Q: What does DFT (LDA) give for AlAgMg2S4 in Ama2?
A: The hole effective mass (harmonic mean over directions) is 0.687 mₑ.

Task: estimate the DFT-HSE06 result for NaCsBr2 in P4/nmm (+1.5% biaxial strain in (001), no Poisson relaxation) (remark: doubtful).
Answer: hole effective mass (harmonic mean over directions) 1.347 mₑ

Q: What does GAM give for MoLaN3 in P21/m (+2% biaxial strain in (001), no Poisson relaxation) (remark: doubtful)?
A: The hole effective mass (harmonic mean over directions) is 1.582 mₑ.

Q: What does PBEsol+D3(BJ) give for cinnabar (HgS)?
A: The hole effective mass (harmonic mean over directions) is 0.909 mₑ.